First-principles data

| formula | space group | case | method | remark | result |
|---|---|---|---|---|---|
| an O vacancy near the interface of monoclinic HfO2(001) on amorphous SiO2 | - | 3.4 Å into the monoclinic HfO2 from interface 1, at a site bonded to 3 Hf | hybrid DFT (HSE06) | one site in one model; this method missed its lab check; includes rebonding | mass-weighted distortion ΔQ (0/-2) 9.2 amu^½ Å |
| TiSi2 | Fddd | O trapped at a vacancy of Si | PBEsol on rescaled r2SCAN geometries | not checked against measurements | common logarithm of the vacancy content per matrix atom that puts half of the O in O–vacancy complexes at 100 °C -27.9; common logarithm of the vacancy content per matrix atom that puts half of the O in O–vacancy complexes at 400 °C -15.6; common logarithm of the vacancy content per matrix atom that puts half of the O in O–vacancy complexes at 800 °C -9.9 |